Simulation summary

According to r²SCAN+rVV10, the band of the umbrella of CH3 bonded to Si (3 modes per cell) at the reacting site before the step O-SiMe3* + ZnEt2 → O-ZnEt* + SiMe3Et (earlier: SiMe3(NMe2) binds at O-H and loses NMe2 as HNMe2) on OH-terminated α-cristobalite SiO2(101) with 4.9 single Si-OH groups per nm² (1.6 nm² per periodic cell) (remark: not checked against measurements) has an IR intensity per cell with the field normal to the surface of 18 km/mol.

According to r²SCAN+rVV10, the band of the symmetric C-H stretch of CH3 bonded to Al (2 modes per cell) at the reacting site after the step O-SiMe3* + AlMe3 → O-AlMe2* + SiMe4 (earlier: SiMe3(NMe2) binds at O-H and loses NMe2 as HNMe2) on (0001)-oriented α-Al2O3 with a hydroxylated surface (15.3 bridging OH sites/nm²) (1.4 nm² per periodic cell) (remark: not checked against measurements; the product may have lower forms) has an IR intensity per cell with the field normal to the surface of 2.2 km/mol.

According to PBEsol, the band of the N-H stretch of hydrogen-bonded NH bonded to two Si (one mode per cell) at the reacting site after the step N-H* + SiMe3(NMe2) → N-SiMe3* + HNMe2 on β-Si3N4(10-10) with 4.5 NH2/nm² and 4.5 NH/nm² (1.3 nm² per periodic cell) (remark: not checked against measurements; the product may have lower forms) has an IR intensity per cell with the field normal to the surface of 1.7 km/mol.

At the r²SCAN+rVV10 level, the band of the symmetric stretch of H bonded to B and Si (mixed with the antisymmetric stretch of H bonded to B and Si; one mode per cell) at the reacting site after the step B2H6(g) → BH3* + BH3(g) (at the two atoms of one dimer (bare Si and bare Si)) on otherwise H-covered Si(001)-2×1 (2.4 nm² cell) (remark: not checked against measurements; the product may have lower forms) shows an IR intensity per cell with the field normal to the surface of 5.2 km/mol.

According to r²SCAN+rVV10, the band of the W-C stretch of CH bonded to two C and W (mixed with the skeletal bend at CH bonded to two C and two W; skeletal bend at CH bonded to two C and W; the lower in wavenumber of 2 such; one mode per cell) at the reacting site after the step aniline → NHPh* + H* (aniline dissociates at a bond to H) on bare W(110) (1.1 nm² cell) (remark: not checked against measurements; the product may have lower forms) has an IR intensity per cell with the field normal to the surface of 0.1 km/mol.

At the r²SCAN+rVV10 level, the band of the Hf-O stretch of OH bonded to two Hf (mixed with the bend of OH bonded to two Hf; 2 modes per cell) at the reacting site after the step O-H* + TaCl5 → O-TaCl4* + HCl on hydroxylated m-HfO2(-111) with 2.3 terminal and 2.3 bridging OH groups per nm² (1.3 nm² per periodic cell) (remark: not checked against measurements; the product may have lower forms; less sure, as it couples to atoms that were held) shows an IR intensity per cell with the field normal to the surface of 42 km/mol.

According to r²SCAN+rVV10, the band of the antisymmetric Co-C stretch of CH bonded to two C and Co (one mode per cell) at the reacting site after the step CoCp(CO)2 → Co(C5H5)(CO)* + CO* on bare Mo(110) (1.1 nm² cell) (remark: not checked against measurements; the product may have lower forms) has an IR intensity per cell with the field normal to the surface of 0.0 km/mol.

According to rev-vdW-DF2, the band of the bend of OH bonded to Ga (the lower in wavenumber of 2 such; one mode per cell) at the reacting site after the step O-GaMe2* + H2O → O-GaMe(OH)* + CH4 (earlier: GaMe3 binds at O-H and loses Me as CH4) on amorphous InGaZnO4 with 6.9 OH per nm² (1.2 nm² cell) (remark: not checked against measurements; one small patch, and a learned potential made the glass; the product may have lower forms) has an IR intensity per cell with the field normal to the surface of 10 km/mol.

According to PBEsol, the band of the umbrella of CH3 bonded to N (mixed with the antisymmetric deformation of CH3 bonded to N; 7 modes per cell) at the reacting site after the step Ti(NMe2)4 → Ti(NMe2)3* + NMe2* on clean (111) surface of iridium (1.0 nm² per periodic cell) (remark: not checked against measurements; the product may have lower forms) has an IR intensity per cell with the field normal to the surface of 2.3 km/mol.

According to r²SCAN+rVV10, the band of the rock of CH3 bonded to Si (mixed with the antisymmetric Si-C stretch of CH3 bonded to Si; the 3rd highest in wavenumber of 3 such; 2 modes per cell) at the reacting site after the step O-H* + SiMe3(NMe2) → O-SiMe3* + HNMe2 on hydroxylated (111) facet of bixbyite-structured In2O3 with 3.4 bridged OH groups/nm² (1.8 nm² per periodic cell) (remark: not checked against measurements; noisy force constants; the product may have lower forms) has an IR intensity per cell with the field normal to the surface of 0.4 km/mol.

At the PBEsol level, the band of the symmetric N-C stretch of CH3 bonded to N (3 modes per cell) at the reacting site after the step O-H* + Hf(NMe2)4 → O-Hf(NMe2)3* + HNMe2 on hydroxyl-terminated MgO(111) (bridging OH, 13.1 nm⁻²) (0.9 nm² per periodic cell) (remark: not checked against measurements; the product may have lower forms) shows an IR intensity per cell with the field normal to the surface of 26 km/mol.

According to PBEsol, the band of the bend of CH bonded to two C and two Ta (mixed with the C-C stretch of CH bonded to two C and two Ta; the 3rd highest in wavenumber of 9 such; one mode per cell) at the reacting site after the step RuCp2 → Ru(C5H5)* + C5H5* on clean (110) surface of tantalum (1.2 nm² per periodic cell) (remark: not checked against measurements; the product may have lower forms) has an IR intensity per cell with the field normal to the surface of 0.3 km/mol.

According to r²SCAN+rVV10, the band of the Rh-O stretch of O bonded to Mo and Rh (2 modes per cell) at the reacting site after the step MoO2Cl2 → MoO2Cl* + Cl* on clean (111) surface of rhodium (1.0 nm² per periodic cell) (remark: not checked against measurements; the product may have lower forms) has an IR intensity per cell with the field normal to the surface of 2.3 km/mol.

At the r²SCAN+rVV10 level, the band of the Si-O stretch of OH bonded to Si (3 modes per cell) at the reacting site before the step O-H* + SiMe3(NMe2) → O-SiMe3* + HNMe2 on 4H-SiC(0001), with one OH on each top Si atom (1.0 nm² cell) (remark: not checked against measurements; an idealized termination) shows an IR intensity per cell with the field normal to the surface of 100 km/mol.

At the r²SCAN+rVV10 level, the band of the Si-O stretch of O bonded to Si and three Ti (mixed with the symmetric Ti-O stretch of O bonded to Si and three Ti; one mode per cell) at the reacting site after the step O-H* + SiMe3(NMe2) → O-SiMe3* + HNMe2 on TiN(111) with a full layer of O where the next N would be and H on 1/3 of those O (0.9 nm² per periodic cell) (remark: not checked against measurements; an idealized termination; the product may have lower forms) shows an IR intensity per cell with the field normal to the surface of 100 km/mol.

According to rev-vdW-DF2, the band of the skeletal bend at N bonded to two C and two Ru (mixed with the motion of the slab's own bonds; the 3rd highest in wavenumber of 3 such; one mode per cell) at the reacting site after the step Ti(NMe2)4 → Ti(NMe2)3* + NMe2* on Ru(0001)-(2×2)-O (hcp hollow, 1/4 ML) (1.0 nm² per periodic cell) (remark: not checked against measurements; the product may have lower forms) has an IR intensity per cell with the field normal to the surface of 0.2 km/mol.

At the r²SCAN+rVV10 level, the band of the symmetric Ge-H stretch of GeH3 bonded to Ge (one mode per cell) at the reacting site after the step GeH4(g) → GeH3* + H* (at the two atoms of one dimer (bare Ge and bare Ge)) on clean Ge(001)-2×1 (2.6 nm² cell) (remark: not checked against measurements; the product may have lower forms) shows an IR intensity per cell with the field normal to the surface of 32 km/mol.

At the r²SCAN+rVV10 level, the band of the torsion of CH3 bonded to N (3 modes per cell) at the reacting site after the step Hf(NMe2)4 → Hf(NMe2)3* + NMe2* on clean (111) surface of aluminum (1.1 nm² per periodic cell) (remark: not checked against measurements; the product may have lower forms) shows an IR intensity per cell with the field normal to the surface of 4.8 km/mol.